Relaxed structures from a DFT study of one Mn atom on free-standing monolayer 1H-MoSe2 with two neighbouring empty Se columns

They can include metastable forms and reference structures, such as a clean host or a free molecule. Learned potentials proposed many of the starting structures, and made any amorphous part.

A slab (MnMo27Se50, net moment 1 μB), relaxed in r2SCAN+rVV10:
78
Lattice="14.8664 8.5831 0 -14.8664 8.5831 0 0 0 17" pbc="T T F"
Se -2.415 4.347 6.742
Se 4.165 4.363 6.689
Se -9.084 10.03 6.737
Se 0.835 0.535 6.766
Se 0.809 4.083 6.814
Se -5.756 4.328 6.79
Se 2.509 7.118 6.786
Se -10.927 7.219 6.771
Se -7.503 7.21 6.825
Se -4.126 7.196 6.782
Se -0.79 7.16 6.776
Se 5.871 7.208 6.767
Se 9.249 7.214 6.796
Se -2.428 10.042 6.782
Se 0.875 10.015 6.779
Se 4.173 10.031 6.768
Se -5.749 10.055 6.788
Se 7.529 10.056 6.776
Se 10.971 10.067 6.803
Se -7.363 12.912 6.787
Se -4.026 12.919 6.79
Se -0.724 12.933 6.764
Se 2.451 12.936 6.78
Se 5.769 12.911 6.793
Se -2.194 15.795 6.777
Mo 4.272 2.536 8.383
Mo -2.228 2.566 8.448
Mo 2.54 5.171 8.421
Mo -7.439 5.272 8.442
Mo -4.117 5.298 8.44
Mo -0.786 5.26 8.441
Mo 5.823 5.294 8.406
Mo -2.448 8.13 8.438
Mo 0.86 8.105 8.429
Mo 4.184 8.119 8.421
Mo 7.541 8.149 8.426
Mo -5.783 8.154 8.444
Mo 10.958 8.154 8.439
Mo -7.423 10.983 8.43
Mo -4.077 11.004 8.442
Mo -0.763 10.986 8.438
Mo 2.517 10.977 8.436
Mo 5.828 10.98 8.431
Mo 9.188 11.004 8.436
Mo -5.682 13.871 8.432
Mo -2.341 13.868 8.448
Mo 0.842 13.922 8.446
Mo 4.086 13.872 8.447
Mo 0.101 2.312 8.477
Mo -12.672 7.75 8.457
Mo -9.207 8.184 8.462
Mo -0.366 16.253 8.457
Se 0.822 4.132 10.078
Se -5.754 4.322 10.088
Se 4.162 4.336 10.105
Se 7.487 4.344 10.061
Se -2.417 4.355 10.141
Se 2.517 7.117 10.059
Se -7.484 7.203 10.075
Se -4.121 7.196 10.098
Se -0.785 7.168 10.094
Se 5.863 7.192 10.071
Se 9.236 7.216 10.065
Mn -11.743 9.519 10.09
Se -2.426 10.04 10.095
Se 0.877 10.005 10.088
Se 4.177 10.018 10.087
Se 7.525 10.047 10.083
Se -5.757 10.06 10.092
Se 10.961 10.067 10.08
Se -4.038 12.92 10.092
Se -0.721 12.918 10.119
Se 2.455 12.91 10.11
Se 5.777 12.889 10.083
Se -2.227 15.797 10.113
Se -10.867 7.142 10.189
Se -9.122 10.067 10.152
Se 0.681 0.581 10.312

A slab (MnMo27Se50, net moment 1 μB), relaxed in r2SCAN+rVV10:
78
Lattice="14.8664 8.5831 0 -14.8664 8.5831 0 0 0 17" pbc="T T F"
Se -9.029 10.003 6.742
Se -0.772 12.937 6.735
Se 2.564 12.879 6.688
Se 0.776 4.09 6.776
Se 4.099 4.134 6.803
Se -2.437 4.247 6.763
Se -5.764 4.32 6.778
Se -0.799 7.113 6.79
Se 2.49 7.052 6.796
Se 5.811 7.12 6.775
Se -7.405 7.19 6.775
Se -4.09 7.167 6.782
Se 9.164 7.217 6.792
Se -10.87 7.343 6.815
Se 12.583 7.357 6.769
Se -13.953 9.098 6.766
Se -2.418 10.037 6.787
Se 0.864 10.006 6.787
Se 4.174 9.979 6.766
Se 7.467 10.039 6.768
Se -5.705 10.061 6.781
Se 10.843 10.078 6.779
Se -7.374 12.906 6.789
Se 5.777 12.936 6.786
Se -4.003 12.978 6.824
Mo -2.363 2.397 8.445
Mo 2.449 5.103 8.438
Mo -0.819 5.18 8.448
Mo 5.803 5.21 8.435
Mo -7.41 5.288 8.428
Mo -4.104 5.253 8.437
Mo 9.152 5.309 8.441
Mo -9.052 8.136 8.441
Mo -5.735 8.14 8.437
Mo -2.432 8.114 8.441
Mo 0.854 8.071 8.432
Mo 4.153 8.063 8.425
Mo 7.462 8.132 8.43
Mo 10.838 8.194 8.445
Mo -10.664 10.732 8.448
Mo -7.354 11.001 8.439
Mo -4.047 11.017 8.443
Mo -0.777 11.023 8.43
Mo 2.541 10.978 8.406
Mo 5.806 10.986 8.421
Mo 9.114 11 8.436
Mo 0.927 13.697 8.382
Mo 4.075 13.882 8.421
Mo 0.261 2.28 8.458
Mo 13.914 8.606 8.456
Mo -12.049 8.842 8.478
Mo -2.307 13.968 8.461
Se 0.795 4.118 10.114
Se 4.105 4.143 10.08
Se -5.773 4.323 10.087
Se -2.452 4.252 10.118
Se 7.488 4.324 10.087
Se -0.792 7.123 10.091
Se 2.498 7.063 10.065
Se 5.805 7.128 10.082
Se -7.4 7.181 10.093
Se -4.093 7.166 10.094
Se 9.142 7.22 10.082
Se -10.833 7.307 10.078
Se -9.02 10.001 10.141
Se -2.41 10.041 10.091
Se 0.885 10.013 10.061
Se 4.164 9.994 10.071
Se 7.454 10.042 10.087
Se -5.708 10.056 10.097
Se 10.82 10.088 10.108
Se 2.541 12.895 10.105
Se 5.772 12.93 10.059
Se -4.019 12.965 10.074
Mn 0.116 15.496 10.086
Se 12.487 7.344 10.187
Se -0.721 12.952 10.153
Se 1.028 0.624 10.312

A slab (MnMo27Se50, net moment 3 μB), relaxed in r2SCAN+rVV10:
78
Lattice="14.8664 8.5831 0 -14.8664 8.5831 0 0 0 17" pbc="T T F"
Se -2.424 4.344 6.696
Se -7.409 7.179 6.739
Se -4.101 7.184 6.734
Se -10.823 7.365 6.748
Se -9.035 10.024 6.701
Se -2.433 10.024 6.738
Se -5.737 10.052 6.739
Se -0.806 12.895 6.728
Se 0.769 4.078 6.775
Se 4.103 4.148 6.777
Se -5.762 4.3 6.764
Se 7.483 4.347 6.766
Se 2.52 7.072 6.775
Se -0.771 7.151 6.754
Se 5.842 7.161 6.771
Se 9.243 7.234 6.82
Se -14.012 9.056 6.782
Se 0.89 10.021 6.75
Se 4.15 10.045 6.764
Se 10.943 10.05 6.823
Se 7.501 10.057 6.783
Se -4.072 12.916 6.764
Se 5.739 12.952 6.775
Se 2.407 13.051 6.78
Se -2.186 15.791 6.838
Mo -2.303 2.6 8.442
Mo 2.461 5.114 8.413
Mo -0.813 5.237 8.422
Mo 5.8 5.231 8.414
Mo -7.425 5.285 8.405
Mo -4.117 5.29 8.401
Mo 9.156 5.289 8.428
Mo -5.75 8.14 8.395
Mo -2.441 8.12 8.398
Mo 0.881 8.098 8.404
Mo 4.168 8.102 8.411
Mo 7.508 8.143 8.433
Mo -9.045 8.16 8.403
Mo -12.049 8.789 8.423
Mo -10.668 10.727 8.409
Mo -0.775 10.943 8.405
Mo -7.371 11.013 8.405
Mo -4.08 10.984 8.406
Mo 2.491 11.036 8.407
Mo 5.8 11.014 8.415
Mo 9.167 11.002 8.438
Mo -2.409 13.82 8.439
Mo 0.636 13.951 8.436
Mo 4.069 13.976 8.41
Mo 0.155 2.303 8.459
Mo 10.94 8.157 8.483
Mo -0.311 16.109 8.506
Se 4.104 4.143 10.046
Se 2.516 7.079 10.041
Se 5.742 12.958 10.041
Se 0.784 4.132 10.076
Se -5.77 4.34 10.063
Se 7.471 4.33 10.065
Se -2.455 4.394 10.125
Se -7.403 7.186 10.059
Se -4.105 7.192 10.058
Se -0.776 7.171 10.06
Se 5.823 7.153 10.066
Se 9.197 7.206 10.08
Se -10.798 7.345 10.067
Se -9.029 10.018 10.108
Se -5.739 10.04 10.062
Se -2.433 10.014 10.065
Se 0.889 10.016 10.058
Se 4.142 10.046 10.056
Se 7.473 10.062 10.074
Se -0.793 12.848 10.12
Se -4.091 12.875 10.081
Se 2.419 13.041 10.057
Se -13.861 9.109 10.232
Se 10.903 10.079 10.152
Se -2.249 15.665 10.205
Mn -1.47 0.862 10.304

A slab (MnMo27Se50, net moment 5 μB), relaxed in r2SCAN+rVV10:
78
Lattice="14.8664 8.5831 0 -14.8664 8.5831 0 0 0 17" pbc="T T F"
Mn -1.472 0.866 6.696
Se -13.864 9.111 6.767
Se 10.902 10.083 6.847
Se -2.248 15.668 6.795
Se 0.782 4.135 6.923
Se -5.771 4.343 6.937
Se 7.471 4.333 6.934
Se -2.456 4.397 6.874
Se -7.404 7.189 6.941
Se -4.107 7.195 6.942
Se -0.777 7.174 6.939
Se 5.822 7.156 6.932
Se 9.196 7.21 6.919
Se -10.8 7.348 6.933
Se -9.031 10.021 6.891
Se -5.74 10.043 6.937
Se -2.434 10.017 6.934
Se 0.888 10.019 6.941
Se 4.141 10.049 6.943
Se 7.472 10.066 6.925
Se -4.091 12.878 6.918
Se -0.793 12.851 6.879
Se 2.418 13.044 6.942
Se 4.102 4.146 6.953
Se 2.515 7.082 6.958
Se 5.74 12.962 6.958
Mo 0.154 2.307 8.541
Mo 10.939 8.16 8.517
Mo -0.311 16.112 8.494
Mo -2.303 2.603 8.558
Mo 2.459 5.117 8.586
Mo -0.814 5.24 8.578
Mo 5.799 5.234 8.585
Mo -7.426 5.289 8.595
Mo -4.118 5.293 8.599
Mo 9.155 5.292 8.57
Mo -5.751 8.143 8.604
Mo -2.442 8.123 8.601
Mo 0.88 8.101 8.595
Mo 4.167 8.105 8.588
Mo 7.507 8.146 8.566
Mo -9.047 8.163 8.596
Mo -12.051 8.793 8.576
Mo -10.669 10.73 8.591
Mo -0.776 10.946 8.594
Mo -7.371 11.017 8.594
Mo -4.081 10.987 8.593
Mo 2.49 11.038 8.592
Mo 5.798 11.017 8.584
Mo 9.166 11.006 8.561
Mo -2.41 13.823 8.56
Mo 0.635 13.954 8.564
Mo 4.067 13.979 8.59
Se 0.768 4.082 10.224
Se 4.102 4.151 10.222
Se -5.763 4.303 10.236
Se 7.482 4.35 10.233
Se 2.519 7.075 10.224
Se -0.772 7.154 10.245
Se 5.841 7.164 10.227
Se 9.242 7.237 10.179
Se -14.013 9.06 10.218
Se 0.889 10.024 10.248
Se 4.149 10.048 10.235
Se 7.5 10.06 10.217
Se 10.942 10.053 10.176
Se -4.073 12.919 10.234
Se 5.737 12.955 10.225
Se 2.406 13.053 10.22
Se -2.187 15.793 10.162
Se -2.424 4.348 10.304
Se -7.411 7.182 10.261
Se -4.102 7.187 10.265
Se -10.824 7.368 10.251
Se -9.036 10.028 10.298
Se -2.434 10.028 10.261
Se -5.738 10.056 10.26
Se -0.807 12.898 10.271

A slab (MnMo27Se50, net moment 1 μB), relaxed in r2SCAN+rVV10:
78
Lattice="14.8664 8.5831 0 -14.8664 8.5831 0 0 0 17" pbc="T T F"
Se -2.423 4.362 6.678
Se -4.101 7.218 6.741
Se 10.717 10.032 6.696
Se 0.919 4.005 6.81
Se 4.157 4.242 6.782
Se -5.781 4.346 6.755
Se 7.499 4.363 6.793
Se -0.751 7.095 6.795
Se 2.526 7.091 6.803
Se -7.43 7.239 6.763
Se 5.829 7.179 6.784
Se 9.208 7.225 6.814
Se -10.805 7.341 6.755
Se -13.975 8.956 6.774
Se -2.43 10.029 6.769
Se 0.87 10.019 6.786
Se -9.097 10.104 6.76
Se -5.743 10.086 6.771
Se 4.124 10.052 6.78
Se 7.414 10.056 6.766
Se -4.054 12.941 6.792
Se -0.816 12.906 6.753
Se 2.414 13.031 6.795
Se 5.735 12.967 6.782
Se -2.167 15.851 6.868
Mo -2.647 2.522 8.343
Mo -0.767 5.123 8.415
Mo -7.437 5.322 8.404
Mo -4.084 5.308 8.374
Mo 5.828 5.273 8.447
Mo 9.164 5.301 8.449
Mo -2.436 8.108 8.415
Mo 0.886 8.091 8.435
Mo 4.169 8.121 8.44
Mo -9.086 8.221 8.426
Mo -5.75 8.165 8.413
Mo 7.481 8.154 8.437
Mo -10.748 10.942 8.449
Mo -7.394 11.035 8.438
Mo -4.075 11.007 8.436
Mo -0.787 10.957 8.439
Mo 2.484 11.03 8.435
Mo 5.77 11.03 8.424
Mo 9.085 10.996 8.395
Mo 4.083 13.983 8.427
Mo 1.398 2.208 8.51
Mo 2.518 5.141 8.456
Mo 10.876 8.229 8.45
Mo -12.123 8.651 8.457
Mo -2.404 13.869 8.463
Mo 0.663 13.917 8.457
Mo -0.238 16.06 8.51
Mn -1.338 1.08 9.977
Se -5.764 4.352 10.032
Se -0.771 7.087 10.048
Se 0.89 4.072 10.129
Se 4.163 4.242 10.119
Se -2.454 4.295 10.069
Se 7.498 4.354 10.098
Se 2.524 7.109 10.083
Se -7.417 7.224 10.063
Se -4.098 7.18 10.064
Se 5.831 7.189 10.099
Se 9.192 7.232 10.08
Se -10.765 7.313 10.109
Se -2.434 10.004 10.09
Se 0.872 10.014 10.087
Se -9.087 10.088 10.116
Se -5.741 10.06 10.086
Se 4.135 10.063 10.086
Se 7.44 10.079 10.076
Se 10.761 10.092 10.119
Se -4.071 12.914 10.105
Se 2.434 13.027 10.085
Se 5.757 12.97 10.054
Se -0.807 12.879 10.153
Se -2.233 15.802 10.162
Se -13.811 8.884 10.322

A slab (MnMo27Se50, net moment 3 μB), relaxed in r2SCAN+rVV10:
78
Lattice="14.8664 8.5831 0 -14.8664 8.5831 0 0 0 17" pbc="T T F"
Se 0.797 0.519 6.745
Se 0.791 4.095 6.744
Se 4.16 4.332 6.668
Se 7.493 4.332 6.747
Se -2.419 4.363 6.68
Se -10.961 7.223 6.722
Se -4.121 7.199 6.716
Se -0.782 7.167 6.725
Se 5.871 7.199 6.741
Se -9.08 10.024 6.665
Se 0.883 10.02 6.731
Se 4.183 10.025 6.735
Se -5.744 10.052 6.715
Se -2.415 10.051 6.72
Se 2.493 12.927 6.724
Se 5.78 12.908 6.745
Se -0.688 12.955 6.737
Se -5.755 4.317 6.751
Se 2.518 7.106 6.752
Se -7.499 7.198 6.753
Se 9.25 7.226 6.789
Se 7.531 10.062 6.762
Se 10.943 10.067 6.804
Se -4.014 12.931 6.751
Se -2.219 15.822 6.782
Mo 0.121 2.359 8.414
Mo 4.335 2.523 8.376
Mo -2.302 2.613 8.424
Mo 2.523 5.149 8.383
Mo -7.436 5.273 8.391
Mo -4.112 5.308 8.385
Mo -0.801 5.264 8.395
Mo 5.807 5.287 8.384
Mo -12.77 7.633 8.402
Mo -2.445 8.137 8.375
Mo 0.864 8.109 8.381
Mo 4.187 8.114 8.389
Mo -9.203 8.193 8.379
Mo -5.779 8.152 8.371
Mo 7.534 8.151 8.409
Mo -7.412 10.964 8.373
Mo -4.071 10.995 8.378
Mo -0.755 10.99 8.39
Mo 2.525 10.975 8.391
Mo 5.826 10.992 8.402
Mo 9.18 11.013 8.425
Mo -5.686 13.867 8.398
Mo -2.327 13.873 8.416
Mo 0.931 13.921 8.41
Mo 4.11 13.876 8.401
Mo 10.938 8.151 8.458
Mo -0.475 16.379 8.498
Se 0.802 4.139 10.038
Se -5.761 4.356 10.048
Se 2.512 7.104 10.014
Se -7.493 7.215 10.003
Se -4.126 7.214 10.034
Se -0.786 7.184 10.039
Se 5.852 7.184 10.046
Se -5.75 10.046 10.028
Se -2.424 10.041 10.037
Se 0.882 10.008 10.04
Se -7.385 12.897 10.021
Se -4.038 12.889 10.037
Se 4.157 4.325 10.092
Se -2.441 4.412 10.104
Se -10.928 7.237 10.056
Se 9.2 7.192 10.056
Se -9.076 10.03 10.083
Se 4.173 10.017 10.052
Se 7.505 10.057 10.064
Se 10.924 10.082 10.133
Se -0.693 12.912 10.073
Se 2.495 12.909 10.071
Se 5.784 12.916 10.05
Se 1.029 0.666 10.175
Se -2.321 15.684 10.207
Mn -1.439 0.842 10.335

A slab (MnMo27Se50, net moment 5 μB), relaxed in r2SCAN+rVV10:
78
Lattice="14.8664 8.5831 0 -14.8664 8.5831 0 0 0 17" pbc="T T F"
Se 0.794 0.52 6.748
Se 0.784 4.096 6.745
Se 4.153 4.331 6.671
Se 7.487 4.332 6.749
Se -2.426 4.365 6.681
Se -10.966 7.223 6.724
Se -4.128 7.199 6.719
Se -0.788 7.167 6.728
Se 5.864 7.2 6.744
Se -9.085 10.023 6.668
Se -2.421 10.049 6.723
Se 0.877 10.019 6.733
Se 4.176 10.026 6.738
Se -5.75 10.051 6.718
Se 2.486 12.928 6.727
Se 5.773 12.909 6.749
Se -0.695 12.954 6.737
Se -5.762 4.317 6.754
Se 2.512 7.105 6.755
Se -7.506 7.198 6.757
Se 9.243 7.226 6.79
Se 7.524 10.063 6.765
Se 10.937 10.068 6.806
Se -4.021 12.93 6.752
Se -2.224 15.822 6.782
Mo 0.117 2.361 8.416
Mo 4.329 2.522 8.378
Mo -2.308 2.615 8.425
Mo 2.517 5.148 8.386
Mo -7.443 5.273 8.395
Mo -4.119 5.308 8.387
Mo -0.808 5.263 8.397
Mo 5.801 5.287 8.386
Mo -12.776 7.633 8.405
Mo -2.452 8.136 8.378
Mo 0.859 8.109 8.384
Mo 4.181 8.115 8.392
Mo -9.21 8.193 8.382
Mo -5.785 8.151 8.374
Mo 7.528 8.152 8.412
Mo -7.417 10.965 8.375
Mo -4.077 10.994 8.38
Mo -0.761 10.99 8.392
Mo 2.519 10.976 8.394
Mo 5.819 10.992 8.406
Mo 9.174 11.013 8.428
Mo -5.692 13.867 8.4
Mo -2.333 13.873 8.416
Mo 0.921 13.922 8.412
Mo 4.104 13.876 8.404
Mo 10.932 8.151 8.459
Mo -0.48 16.377 8.498
Se 0.795 4.141 10.042
Se 7.476 4.315 10.023
Se 2.507 7.103 10.017
Se -7.5 7.215 10.006
Se -4.132 7.214 10.037
Se -0.792 7.183 10.042
Se 5.846 7.185 10.048
Se -5.755 10.046 10.031
Se -2.43 10.041 10.039
Se 0.875 10.008 10.043
Se -4.044 12.889 10.039
Se 4.152 4.323 10.094
Se -5.767 4.356 10.051
Se -2.447 4.412 10.106
Se -10.934 7.236 10.06
Se 9.195 7.193 10.057
Se -9.081 10.03 10.086
Se 4.166 10.018 10.055
Se 7.499 10.057 10.067
Se 10.92 10.082 10.134
Se -0.701 12.911 10.075
Se 2.487 12.911 10.072
Se 5.777 12.916 10.054
Se 1.023 0.666 10.177
Se -2.328 15.683 10.206
Mn -1.445 0.837 10.332

A slab (MnMo27Se50, net moment 1 μB), relaxed in r2SCAN+rVV10:
78
Lattice="14.8664 8.5831 0 -14.8664 8.5831 0 0 0 17" pbc="T T F"
Se -2.23 15.801 6.701
Se 2.052 1.227 6.838
Se 0.749 4.214 6.796
Se 4.063 4.207 6.827
Se -5.779 4.284 6.817
Se -2.435 4.267 6.787
Se 7.427 4.297 6.808
Se 2.477 7.126 6.798
Se 5.808 7.144 6.813
Se -7.513 7.165 6.822
Se -4.158 7.16 6.8
Se -0.838 7.171 6.792
Se 9.205 7.2 6.815
Se -9.225 10.001 6.839
Se -5.827 10.028 6.809
Se -2.484 10.038 6.784
Se 0.84 10.018 6.784
Se 4.141 10.025 6.803
Se 7.498 10.022 6.815
Se 10.954 10.051 6.815
Se -4.086 12.907 6.791
Se -0.754 12.935 6.764
Se 5.744 12.893 6.823
Se 2.412 12.958 6.791
Se -10.943 7.193 6.855
Mo -0.417 16.362 8.29
Mo -2.493 8.13 8.446
Mo 0.825 8.11 8.445
Mo 10.956 8.14 8.434
Mo -4.13 10.995 8.445
Mo -0.808 10.987 8.433
Mo 2.464 10.993 8.447
Mo -5.735 13.852 8.444
Mo -2.381 13.884 8.414
Mo 0.789 13.998 8.426
Mo 3.937 2.301 8.483
Mo -2.216 2.423 8.461
Mo 0.483 2.383 8.478
Mo -7.457 5.248 8.469
Mo -4.124 5.245 8.454
Mo 2.433 5.208 8.456
Mo 5.758 5.219 8.457
Mo -0.837 5.261 8.456
Mo -12.706 7.945 8.513
Mo -9.193 8.105 8.485
Mo -5.822 8.113 8.459
Mo 4.134 8.103 8.453
Mo 7.499 8.11 8.457
Mo -7.497 10.971 8.461
Mo 5.802 10.97 8.462
Mo 9.18 10.96 8.464
Mo 4.053 13.856 8.472
Se 0.758 4.249 10.124
Se 4.068 4.236 10.1
Se -5.771 4.287 10.109
Se -2.443 4.278 10.116
Se 7.441 4.308 10.1
Se 2.471 7.135 10.102
Se 5.806 7.147 10.098
Se -10.912 7.159 10.144
Se -7.491 7.163 10.12
Se -4.147 7.164 10.105
Se -0.838 7.182 10.105
Se 9.226 7.194 10.076
Se -9.204 10.018 10.11
Se -5.811 10.035 10.099
Se -2.475 10.046 10.097
Se 0.83 10.022 10.096
Se 4.127 10.025 10.103
Se 7.495 10.014 10.109
Se 10.974 10.022 10.103
Se -4.065 12.924 10.082
Se -0.758 12.936 10.084
Se 2.388 12.949 10.105
Se 5.745 12.884 10.113
Se -2.104 15.826 10.088
Se 2.109 1.29 10.175
Mn -0.746 0.856 10.299

A slab (MnMo27Se50, net moment 1 μB), relaxed in r2SCAN+rVV10:
78
Lattice="14.8664 8.5831 0 -14.8664 8.5831 0 0 0 17" pbc="T T F"
Se 12.569 7.338 6.7
Se -2.438 4.195 6.791
Se 4.049 4.179 6.838
Se -5.771 4.304 6.784
Se -10.843 7.128 6.796
Se -0.829 7.114 6.822
Se 2.448 7.08 6.822
Se 5.771 7.109 6.809
Se -7.457 7.168 6.798
Se -4.114 7.159 6.803
Se 9.135 7.177 6.79
Se -12.778 9.749 6.838
Se -9.192 10.001 6.827
Se -5.776 10.043 6.812
Se 0.82 10.022 6.817
Se 4.122 9.987 6.8
Se 7.451 9.999 6.783
Se 10.825 10.048 6.764
Se -2.438 10.068 6.815
Se -7.432 12.869 6.807
Se 2.478 12.927 6.787
Se 5.791 12.858 6.792
Se -4.029 12.957 6.815
Se -0.685 13.047 6.815
Se 0.757 4.096 6.855
Mo 13.96 8.626 8.29
Mo -2.349 2.269 8.426
Mo -7.431 5.245 8.444
Mo -4.114 5.223 8.446
Mo 9.128 5.276 8.444
Mo 7.457 8.094 8.445
Mo 10.833 8.165 8.413
Mo 5.794 10.945 8.446
Mo 9.111 10.976 8.433
Mo -2.34 14.004 8.434
Mo 0.527 2.192 8.514
Mo -0.841 5.168 8.472
Mo 2.422 5.155 8.485
Mo 5.752 5.191 8.461
Mo -12.563 7.813 8.478
Mo -9.14 8.089 8.456
Mo -5.783 8.114 8.452
Mo -2.466 8.125 8.462
Mo 0.816 8.087 8.469
Mo 4.114 8.07 8.459
Mo -10.906 10.845 8.483
Mo -7.468 10.962 8.457
Mo -4.094 11.024 8.457
Mo 2.481 10.975 8.454
Mo -0.786 11.056 8.464
Mo 4.138 13.813 8.456
Mo 0.991 14.037 8.461
Se 0.744 4.139 10.145
Se -2.459 4.179 10.105
Se 4.074 4.19 10.11
Se -5.772 4.293 10.096
Se -10.809 7.117 10.124
Se -4.122 7.147 10.103
Se -0.836 7.12 10.113
Se 2.458 7.1 10.12
Se 5.785 7.119 10.099
Se -7.452 7.158 10.102
Se 9.16 7.187 10.081
Se 12.652 7.433 10.088
Se -9.164 9.991 10.1
Se -5.775 10.04 10.098
Se 0.826 10.027 10.109
Se 4.131 9.995 10.105
Se 7.462 10.002 10.097
Se 10.824 10.044 10.084
Se -2.447 10.069 10.109
Se -7.416 12.876 10.1
Se 2.484 12.913 10.116
Se 5.801 12.853 10.105
Se -4.024 12.979 10.076
Se -0.701 13.078 10.104
Se -12.695 9.768 10.175
Mn 0.367 16.09 10.3

A slab (MnMo27Se50, net moment 1 μB), relaxed in r2SCAN+rVV10:
78
Lattice="14.8664 8.5831 0 -14.8664 8.5831 0 0 0 17" pbc="T T F"
Se 0.81 0.572 6.589
Se -5.743 4.327 6.642
Se -2.403 4.35 6.588
Se 4.162 4.338 6.565
Se 7.489 4.341 6.637
Se 2.521 7.124 6.647
Se -10.849 7.231 6.601
Se -4.104 7.189 6.627
Se -0.771 7.159 6.629
Se 5.861 7.209 6.634
Se -9.078 10.049 6.574
Se -2.425 10.032 6.625
Se 0.889 10.024 6.639
Se 4.168 10.049 6.641
Se -5.739 10.055 6.624
Se 7.52 10.068 6.642
Se -4.04 12.926 6.632
Se -0.752 12.909 6.596
Se 2.482 12.958 6.63
Se -2.191 15.815 6.638
Se 0.818 4.091 6.669
Se -7.46 7.212 6.662
Se 9.238 7.226 6.656
Se 10.966 10.073 6.66
Se 5.779 12.93 6.657
Mo -12.608 7.861 8.244
Mo 0.1 2.318 8.312
Mo 4.296 2.519 8.268
Mo -2.23 2.579 8.298
Mo 2.543 5.181 8.284
Mo -7.417 5.281 8.294
Mo -4.102 5.295 8.291
Mo -0.779 5.258 8.296
Mo 5.817 5.294 8.277
Mo -2.433 8.126 8.286
Mo 0.871 8.109 8.289
Mo 4.182 8.13 8.29
Mo -9.164 8.206 8.283
Mo -5.753 8.157 8.285
Mo 7.534 8.159 8.288
Mo 10.956 8.157 8.295
Mo -7.411 10.982 8.275
Mo -4.071 11.004 8.28
Mo -0.77 10.985 8.283
Mo 2.514 11.006 8.298
Mo 5.825 11.004 8.297
Mo 9.189 11.009 8.295
Mo -5.691 13.875 8.281
Mo -2.349 13.868 8.29
Mo 0.797 13.893 8.278
Mo 4.105 13.915 8.302
Mo -0.356 16.238 8.319
Se 0.831 4.117 9.926
Se -5.741 4.33 9.944
Se 7.486 4.338 9.917
Se 2.521 7.119 9.927
Se -7.458 7.22 9.913
Se -4.104 7.196 9.947
Se -0.775 7.166 9.949
Se 5.861 7.197 9.936
Se 9.23 7.216 9.921
Se -2.429 10.035 9.941
Se 0.875 10.014 9.94
Se 4.175 10.036 9.95
Se -5.744 10.061 9.935
Se 7.522 10.06 9.946
Se 10.962 10.07 9.935
Se -4.049 12.919 9.933
Se 5.791 12.927 9.94
Se 4.165 4.329 9.986
Se -2.406 4.355 10
Se -10.862 7.268 9.989
Se -9.08 10.066 9.973
Se -0.761 12.901 9.971
Se 2.477 12.955 10
Se -2.229 15.788 9.967
Se 0.828 0.565 10.069
Mn 1.434 15.32 10.435

A slab (MnMo27Se50, net moment 3 μB), relaxed in r2SCAN+rVV10:
78
Lattice="14.8664 8.5831 0 -14.8664 8.5831 0 0 0 17" pbc="T T F"
Se -5.76 4.276 6.748
Se -2.422 4.308 6.725
Se -4.095 7.152 6.736
Se -9.019 9.984 6.695
Se -5.721 10.017 6.732
Se -2.419 9.999 6.737
Se -4.071 12.885 6.738
Se -0.794 12.869 6.7
Se -2.202 15.747 6.747
Se 0.857 0.496 6.78
Se 0.775 4.055 6.834
Se 4.106 4.138 6.821
Se 2.517 7.018 6.818
Se -7.414 7.15 6.752
Se -0.771 7.125 6.762
Se 5.834 7.116 6.781
Se 9.222 7.195 6.774
Se -10.845 7.352 6.774
Se 0.897 9.986 6.764
Se 4.154 10 6.77
Se 7.498 10.023 6.763
Se 10.973 10.031 6.777
Se -7.388 12.897 6.762
Se 5.738 12.922 6.773
Se 2.414 13.013 6.776
Mo -2.228 2.531 8.433
Mo -7.421 5.245 8.402
Mo -0.819 5.234 8.436
Mo 5.819 5.2 8.437
Mo -4.128 5.257 8.403
Mo -9.051 8.143 8.421
Mo -5.74 8.111 8.397
Mo -2.44 8.098 8.404
Mo 0.876 8.066 8.427
Mo 4.171 8.066 8.432
Mo 7.512 8.111 8.414
Mo 10.943 8.13 8.408
Mo -10.59 10.752 8.441
Mo -0.769 10.933 8.404
Mo -7.353 10.978 8.4
Mo -4.069 10.966 8.394
Mo 2.504 11.002 8.413
Mo 5.806 10.98 8.41
Mo 9.185 10.965 8.405
Mo -5.703 13.845 8.403
Mo -2.403 13.81 8.402
Mo 0.631 13.932 8.408
Mo 4.072 13.953 8.411
Mo -0.356 16.097 8.422
Mo 0.113 2.272 8.502
Mo 2.467 5.086 8.481
Mo -12.076 8.772 8.457
Se 9.225 7.189 10.04
Se 5.746 12.922 10.04
Se 2.41 13.015 10.045
Se -5.763 4.279 10.056
Se -2.47 4.32 10.118
Se -7.395 7.144 10.058
Se 2.516 7.072 10.078
Se 5.852 7.138 10.073
Se -4.104 7.157 10.063
Se -0.797 7.161 10.079
Se -10.807 7.313 10.075
Se -8.96 9.986 10.124
Se -5.711 10.016 10.057
Se -2.428 10.007 10.06
Se 0.888 10.005 10.064
Se 4.157 10.021 10.065
Se 7.503 10.03 10.054
Se 10.959 10.026 10.055
Se -7.349 12.885 10.061
Se -4.068 12.876 10.058
Se -0.802 12.867 10.107
Se -2.233 15.736 10.065
Se 0.697 4.169 10.202
Se 4.152 4.159 10.15
Se -14.04 8.926 10.23
Mn 2.357 2.317 10.305
